We ran transition-state theory on r2SCAN+rVV10 (no better than guessing on published processes) on the initial uptake of trichloro(cyclopentadienyl)hafnium with no inhibitor on OH-terminated Cu₂O(100) (5.6 bridging groups per nm², a model for native Cu oxide) relative to OH-terminated amorphous SiO₂ (4.1 groups per nm²) (precursor pressure of 10 Pa) (remark: this method missed its lab check on sticking probabilities; first steps on ideal surfaces, not a film's selectivity; one patch of a glass that a learned potential made; the slab has a lower form; this approach missed its lab check on selectivity; uptake on SiO2 may be too low) and found that its log10(rate on oxidised Cu / rate on SiO₂) at 150 °C is 1.2, its log10(rate on oxidised Cu / rate on SiO₂) at 250 °C is 2.2 and its log10(rate on oxidised Cu / rate on SiO₂) at 350 °C is 2.6.